Simulation summary

We ran Boltzmann equation in r2SCAN+rVV10, with Be's mass set to 112.4 on ordered BeTe0.6Se0.4 (C2) (temperature: 300, mass of: Be, mass: 112.4) and found that its share of κ_lat due to interband phonon tunnelling at room temperature (r2SCAN, Boltzmann equation, mass substitution on one element) is 1.14 %, its 4-phonon to total scattering rate ratio τ_4ph⁻¹/τ_tot⁻¹ for heat-carrying modes with one element's mass rescaled (phonon BTE, r2SCAN, 300 K) is 5.4 %, its phonon MFP at 50% κ_L accumulation at room temperature from the r2SCAN BTE with the atomic mass of one element modified is 143.6 nm, its r2SCAN phonon thermal conductivity in the a direction at room temperature from Boltzmann transport theory with one element's mass artificially altered is 17.17 W/(m K), its b-direction κ_ph at room temperature from the Peierls–Boltzmann equation at the r²SCAN level, with one element assigned a different atomic mass is 16.56 W/(m K) and its κ_L along c at room temperature (r2SCAN BTE, mass of one atomic species changed) is 17.91 W/(m K).

When Al1 Cu1 Ge1 S4 (I-4) (temperature: 300, mass of: Al, mass: 65.4) is calculated with Boltzmann equation in r2SCAN, with Al's mass set to 65.4, the share of κ_lat due to interband phonon tunnelling at room temperature (r2SCAN, Boltzmann equation, mass substitution on one element) is 0.73 %, the 4-phonon to total scattering rate ratio τ_4ph⁻¹/τ_tot⁻¹ for heat-carrying modes with one element's mass rescaled (phonon BTE, r2SCAN, 300 K) is 16.2 %, the phonon MFP at 50% κ_L accumulation at room temperature from the r2SCAN BTE with the atomic mass of one element modified is 144.2 nm, the r2SCAN phonon thermal conductivity in the a direction at room temperature from Boltzmann transport theory with one element's mass artificially altered is 10.01 W/(m K), the b-direction κ_ph at room temperature from the Peierls–Boltzmann equation at the r²SCAN level, with one element assigned a different atomic mass is 10.01 W/(m K) and the κ_L along c at room temperature (r2SCAN BTE, mass of one atomic species changed) is 14.37 W/(m K).

When As1 Ge2 P3 Zn2 (C2) (temperature: 300, grain: 50, mass of: Zn, mass: 24.3) is calculated with Boltzmann equation in r2SCAN+rVV10, with Zn's mass set to 24.3, the share of κ_lat due to interband phonon tunnelling at room temperature (r2SCAN, Boltzmann equation, mass substitution on one element) is 0.32 %, the 4-phonon to total scattering rate ratio τ_4ph⁻¹/τ_tot⁻¹ for heat-carrying modes with one element's mass rescaled (phonon BTE, r2SCAN, 300 K) is 5.8 %, the phonon MFP at 50% κ_L accumulation at room temperature from the r2SCAN BTE with the atomic mass of one element modified is 305.3 nm, the r2SCAN phonon thermal conductivity in the a direction at room temperature from Boltzmann transport theory with one element's mass artificially altered is 31.85 W/(m K), the b-direction κ_ph at room temperature from the Peierls–Boltzmann equation at the r²SCAN level, with one element assigned a different atomic mass is 29.94 W/(m K) and the κ_L along c at room temperature (r2SCAN BTE, mass of one atomic species changed) is 32.43 W/(m K).

We ran Boltzmann equation in r2SCAN, with Ca's mass set to 87.6 on Ca1 O4 W1 (I41/a) (temperature: 300, mass of: Ca, mass: 87.6) and found that its share of κ_lat due to interband phonon tunnelling at room temperature (r2SCAN, Boltzmann equation, mass substitution on one element) is 11.44 %, its 4-phonon to total scattering rate ratio τ_4ph⁻¹/τ_tot⁻¹ for heat-carrying modes with one element's mass rescaled (phonon BTE, r2SCAN, 300 K) is 4.8 %, its phonon MFP at 50% κ_L accumulation at room temperature from the r2SCAN BTE with the atomic mass of one element modified is 8.5 nm, its r2SCAN phonon thermal conductivity in the a direction at room temperature from Boltzmann transport theory with one element's mass artificially altered is 2.85 W/(m K), its b-direction κ_ph at room temperature from the Peierls–Boltzmann equation at the r²SCAN level, with one element assigned a different atomic mass is 2.85 W/(m K) and its κ_L along c at room temperature (r2SCAN BTE, mass of one atomic species changed) is 2.72 W/(m K).

When Sc2SeO6 (P212121) (temperature: 300, mass of: Sc, mass: 88.9) is calculated with Boltzmann equation in r2SCAN, with Sc's mass set to 88.9, the share of κ_lat due to interband phonon tunnelling at room temperature (r2SCAN, Boltzmann equation, mass substitution on one element) is 13.02 %, the 4-phonon to total scattering rate ratio τ_4ph⁻¹/τ_tot⁻¹ for heat-carrying modes with one element's mass rescaled (phonon BTE, r2SCAN, 300 K) is 4.0 %, the phonon MFP at 50% κ_L accumulation at room temperature from the r2SCAN BTE with the atomic mass of one element modified is 31.7 nm, the r2SCAN phonon thermal conductivity in the a direction at room temperature from Boltzmann transport theory with one element's mass artificially altered is 4.08 W/(m K), the b-direction κ_ph at room temperature from the Peierls–Boltzmann equation at the r²SCAN level, with one element assigned a different atomic mass is 3.34 W/(m K) and the κ_L along c at room temperature (r2SCAN BTE, mass of one atomic species changed) is 3.63 W/(m K).

We ran Boltzmann equation in r2SCAN, with K's mass set to 133 on K3Ca2BiO6 (C2/m) (temperature: 300, mass of: K, mass: 133.0) and found that its share of κ_lat due to interband phonon tunnelling at room temperature (r2SCAN, Boltzmann equation, mass substitution on one element) is 6.10 %, its 4-phonon to total scattering rate ratio τ_4ph⁻¹/τ_tot⁻¹ for heat-carrying modes with one element's mass rescaled (phonon BTE, r2SCAN, 300 K) is 13.4 %, its phonon MFP at 50% κ_L accumulation at room temperature from the r2SCAN BTE with the atomic mass of one element modified is 19.8 nm, its r2SCAN phonon thermal conductivity in the a direction at room temperature from Boltzmann transport theory with one element's mass artificially altered is 3.12 W/(m K), its b-direction κ_ph at room temperature from the Peierls–Boltzmann equation at the r²SCAN level, with one element assigned a different atomic mass is 2.83 W/(m K) and its κ_L along c at room temperature (r2SCAN BTE, mass of one atomic species changed) is 2.77 W/(m K).

When Ba1 Cu2 O2 (I41/amd) (temperature: 300, mass of: O, mass: 64.0) is calculated with Boltzmann equation in r2SCAN, with O's mass set to 64, the share of κ_lat due to interband phonon tunnelling at room temperature (r2SCAN, Boltzmann equation, mass substitution on one element) is 10.03 %, the 4-phonon to total scattering rate ratio τ_4ph⁻¹/τ_tot⁻¹ for heat-carrying modes with one element's mass rescaled (phonon BTE, r2SCAN, 300 K) is 20.7 %, the phonon MFP at 50% κ_L accumulation at room temperature from the r2SCAN BTE with the atomic mass of one element modified is 9.4 nm, the r2SCAN phonon thermal conductivity in the a direction at room temperature from Boltzmann transport theory with one element's mass artificially altered is 2.66 W/(m K), the b-direction κ_ph at room temperature from the Peierls–Boltzmann equation at the r²SCAN level, with one element assigned a different atomic mass is 2.66 W/(m K) and the κ_L along c at room temperature (r2SCAN BTE, mass of one atomic species changed) is 1.66 W/(m K).

When Ba2 O5 U1 (C2/c) (temperature: 300, mass of: O, mass: 64.0) is calculated with Boltzmann equation in r2SCAN, with O's mass set to 64, the share of κ_lat due to interband phonon tunnelling at room temperature (r2SCAN, Boltzmann equation, mass substitution on one element) is 12.18 %, the 4-phonon to total scattering rate ratio τ_4ph⁻¹/τ_tot⁻¹ for heat-carrying modes with one element's mass rescaled (phonon BTE, r2SCAN, 300 K) is 6.9 %, the phonon MFP at 50% κ_L accumulation at room temperature from the r2SCAN BTE with the atomic mass of one element modified is 15.1 nm, the r2SCAN phonon thermal conductivity in the a direction at room temperature from Boltzmann transport theory with one element's mass artificially altered is 2.08 W/(m K), the b-direction κ_ph at room temperature from the Peierls–Boltzmann equation at the r²SCAN level, with one element assigned a different atomic mass is 2.22 W/(m K) and the κ_L along c at room temperature (r2SCAN BTE, mass of one atomic species changed) is 2.61 W/(m K).

We ran Boltzmann equation in r2SCAN, with Cs's mass set to 23 on CsNa2P (Pmmn) (temperature: 300, mass of: Cs, mass: 23.0) and found that its share of κ_lat due to interband phonon tunnelling at room temperature (r2SCAN, Boltzmann equation, mass substitution on one element) is 14.19 %, its 4-phonon to total scattering rate ratio τ_4ph⁻¹/τ_tot⁻¹ for heat-carrying modes with one element's mass rescaled (phonon BTE, r2SCAN, 300 K) is 9.9 %, its phonon MFP at 50% κ_L accumulation at room temperature from the r2SCAN BTE with the atomic mass of one element modified is 8.8 nm, its r2SCAN phonon thermal conductivity in the a direction at room temperature from Boltzmann transport theory with one element's mass artificially altered is 2.10 W/(m K), its b-direction κ_ph at room temperature from the Peierls–Boltzmann equation at the r²SCAN level, with one element assigned a different atomic mass is 1.28 W/(m K) and its κ_L along c at room temperature (r2SCAN BTE, mass of one atomic species changed) is 0.84 W/(m K).

We ran Boltzmann equation in r2SCAN, with Cu's mass set to 27 on chalcopyrite CuAlS2 (I-42d) (temperature: 300, mass of: Cu, mass: 27.0) and found that its share of κ_lat due to interband phonon tunnelling at room temperature (r2SCAN, Boltzmann equation, mass substitution on one element) is 1.49 %, its 4-phonon to total scattering rate ratio τ_4ph⁻¹/τ_tot⁻¹ for heat-carrying modes with one element's mass rescaled (phonon BTE, r2SCAN, 300 K) is 13.1 %, its phonon MFP at 50% κ_L accumulation at room temperature from the r2SCAN BTE with the atomic mass of one element modified is 202.0 nm, its r2SCAN phonon thermal conductivity in the a direction at room temperature from Boltzmann transport theory with one element's mass artificially altered is 12.64 W/(m K), its b-direction κ_ph at room temperature from the Peierls–Boltzmann equation at the r²SCAN level, with one element assigned a different atomic mass is 12.64 W/(m K) and its κ_L along c at room temperature (r2SCAN BTE, mass of one atomic species changed) is 13.44 W/(m K).

When Be3 Te4 Zn1 (P-43m) (temperature: 300, mass of: Zn, mass: 9.0) is calculated with Boltzmann equation in r2SCAN, with Zn's mass set to 9, the share of κ_lat due to interband phonon tunnelling at room temperature (r2SCAN, Boltzmann equation, mass substitution on one element) is 0.60 %, the 4-phonon to total scattering rate ratio τ_4ph⁻¹/τ_tot⁻¹ for heat-carrying modes with one element's mass rescaled (phonon BTE, r2SCAN, 300 K) is 9.5 %, the phonon MFP at 50% κ_L accumulation at room temperature from the r2SCAN BTE with the atomic mass of one element modified is 120.6 nm, the r2SCAN phonon thermal conductivity in the a direction at room temperature from Boltzmann transport theory with one element's mass artificially altered is 39.12 W/(m K), the b-direction κ_ph at room temperature from the Peierls–Boltzmann equation at the r²SCAN level, with one element assigned a different atomic mass is 39.12 W/(m K) and the κ_L along c at room temperature (r2SCAN BTE, mass of one atomic species changed) is 39.12 W/(m K).

When LiAgO (I4/mmm) (temperature: 300, mass of: Ag, mass: 27.0) is calculated with Boltzmann equation in r2SCAN, with Ag's mass set to 27, the share of κ_lat due to interband phonon tunnelling at room temperature (r2SCAN, Boltzmann equation, mass substitution on one element) is 5.94 %, the 4-phonon to total scattering rate ratio τ_4ph⁻¹/τ_tot⁻¹ for heat-carrying modes with one element's mass rescaled (phonon BTE, r2SCAN, 300 K) is 13.0 %, the phonon MFP at 50% κ_L accumulation at room temperature from the r2SCAN BTE with the atomic mass of one element modified is 31.4 nm, the r2SCAN phonon thermal conductivity in the a direction at room temperature from Boltzmann transport theory with one element's mass artificially altered is 6.46 W/(m K), the b-direction κ_ph at room temperature from the Peierls–Boltzmann equation at the r²SCAN level, with one element assigned a different atomic mass is 6.46 W/(m K) and the κ_L along c at room temperature (r2SCAN BTE, mass of one atomic species changed) is 6.63 W/(m K).